* VLiF4 (space group No. 109), +3.6% (100) biaxial strain: GGA-PBEsol maximum site-projected spin moment 1.510 Bohr magnetons, elastic strain energy 10.77 meV per atom, average in-plane stress (tensile positive) 4.227 GPa
* Mo2AlCuO8 (space group No. 3): r²SCAN (remark: doubtful) m_e* 1.53 m0
* Sn2Cu3Ag2Pd (space group No. 6), ε_[100] = -1.6%, uniaxial: GGA-PBE cell volume per atom 16.5 Å3/atom
* Sn3PtS5Se3 (space group No. 6): PBE+D3(BJ) m_e* 0.57 m0
* Mo3Hf3CN5 (space group No. 10): LDA density of states N(E) averaged over approximately E_F ± 0.4 eV 0.396 states/eV per atom
* MnFeCoNi5 (space group Pmm2), +3.6% biaxial strain in the (001) plane: MEAM (force field) cell volume per atom 11.6 Å3/atom
* Mg4V2O7 (space group Cmce): PBE+U enthalpy of formation -2.63 eV atom⁻¹
* AlLi (space group No. 227), lattice fixed to that of LiGa: GGA-PBEsol (remark: without LO-TO splitting) highest Γ-point phonon frequency 407 1/cm
* InScYN3 (space group No. 12), C2/m-type order, 71% pairs of dissimilar atoms: r²SCAN enthalpy of formation -1.34 eV atom⁻¹
* LiAgO (space group No. 47), under 2.5 GPa: GGA-PBEsol D_calc 6.373 g/cc, mean distance to the closest neighbouring atom 2.042 Å, mean bond length between the Li site and its 2 nearest neighbours 2.034 Å
* CoRh (space group No. 166): GGA-PBEsol net magnetic moment μ 1.15 Bohr magnetons per atom
* GaBNSb (space group No. 156): r²SCAN cell volume per atom 15.2 Å3/atom
* SnWO5 (space group Amm2), +1% biaxial strain in the (010) plane: GGA-PBEsol lattice parameter a 3.846 Å, unit-cell edge length b 3.772 Å, c 13.69 Å, D_calc 6.397 g/cc, mean distance to the closest neighbouring atom 1.905 Å, distance from oxygen to the closest atom in its first coordination shell 1.777 Å
* MgBrI (space group No. 156), ε_[11-20] = -1.6%, uniaxial: PBE+D3(BJ) lattice parameter a 3.979 Å, c 6.551 Å, D_calc 4.317 g/cc, mean distance to the closest neighbouring atom 2.755 Å, distance from iodine to the closest atom in its first coordination shell 2.866 Å, longest I–neighbour distance in the first coordination sphere 2.884 Å
* ReTaS4, 2D form: r²SCAN+rVV10 electron affinity χ 4.44 eV
* NbMoN2 (space group P-3m1): GGA-PBE density of states N(E) averaged over approximately E_F ± 0.2 eV 0.404 states/eV per atom